Computed values

| crystal | symmetry | method | result |
|---|---|---|---|
| NdCo2B2 | I4/mmm | r²SCAN | average Bader volume of Nd 18.3 Å3; average Bader volume of Co 11.3 Å3; average Bader volume of B 11.1 Å3 |
| triclinic Y4B3C4 | P-1 | r²SCAN | average Bader volume of Y 14.0 Å3; average Bader volume of B 8.3 Å3; average Bader volume of C 18.1 Å3 |
| rhombohedral Cs4La3PaS8 (cesium lanthanum protactinium sulfide) | R-3m | r²SCAN+rVV10 | average Bader volume of Cs 37.2 Å3; average Bader volume of La 22.0 Å3; average Bader volume of Pa 21.5 Å3; average Bader volume of S 33.4 Å3 |
| cubic ZnAl2Se4 (zinc aluminum selenide) | Fd-3m | r²SCAN | average Bader volume of Zn 15.0 Å3; average Bader volume of Al 5.4 Å3; average Bader volume of Se 30.7 Å3 |
| TiFeCuAl | F-43m | r²SCAN | average Bader volume of Ti 9.9 Å3; average Bader volume of Fe 17.6 Å3; average Bader volume of Cu 16.6 Å3; average Bader volume of Al 8.5 Å3 |
| tetragonal TaNb2Si2 (tantalum niobium silicide) | P4/mbm | r²SCAN | average Bader volume of Ta 16.7 Å3; average Bader volume of Nb 14.6 Å3; average Bader volume of Si 16.5 Å3 |
| tetragonal Zr4CuAg intermetallic | P4/mmm | r²SCAN | average Bader volume of Zr 18.9 Å3; average Bader volume of Cu 19.9 Å3; average Bader volume of Ag 24.0 Å3 |
| trigonal InGe2SbTe5 | P3m1 | r²SCAN+rVV10 | average Bader volume of In 20.4 Å3; average Bader volume of Ge 21.6 Å3; average Bader volume of Sb 25.6 Å3; average Bader volume of Te 35.7 Å3 |
| monoclinic Sc4ZnGa intermetallic | P21/m | r²SCAN | average Bader volume of Sc 13.9 Å3; average Bader volume of Zn 33.1 Å3; average Bader volume of Ga 34.2 Å3 |
| orthorhombic La3NiPd3 intermetallic | Imm2 | r²SCAN | average Bader volume of La 23.1 Å3; average Bader volume of Ni 18.0 Å3; average Bader volume of Pd 26.0 Å3 |
| tetragonal CaCu2GeSi | I4mm | r²SCAN | average Bader volume of Ca 13.2 Å3; average Bader volume of Cu 15.0 Å3; average Bader volume of Ge 21.2 Å3; average Bader volume of Si 18.7 Å3 |
| monoclinic Sc6CO2N2 | C2/m | r²SCAN | average Bader volume of Sc 10.4 Å3; average Bader volume of C 16.4 Å3; average Bader volume of O 13.1 Å3; average Bader volume of N 14.3 Å3 |